First-principles data

HfZrMoS6 (space group P312) by SCAN+rVV10 => average DOS within approximately ±0.4 eV of the Fermi level 0.635 states/eV per atom
TaRuCoAl (space group F-43m) by HSE06 hybrid DFT => average DOS within approximately ±0.4 eV of the Fermi level 0.255 states/eV per atom, degree of spin polarisation around E_F 99.27 %, largest atomic spin magnetic moment 1.525 μ_B